First-principles data

Compound	Space group	System	Functional	Result	lab value
WC-type MoN	-	-	BLYP	ΔHf -0.45 eV atom⁻¹	MoN (phase not stated): formation enthalpy = -17 kcal/mol
Al2 Cd1 Se4	No. 227	-	DFT (PBE)	lowest zone-center optical phonon frequency (negative if imaginary) 71.50 cm-1	-
Ba1 O6 Sn1 Sr1 Ti1	No. 47	at 7.5 GPa	r2SCAN meta-GGA	cell volume per atom 12.6 A^3/atom	-
Ga2S2Te	I41md	-1.2% biaxial strain in the (001) plane	DFT (PBEsol)	out-of-plane strain normal to (001) 0.645 %	-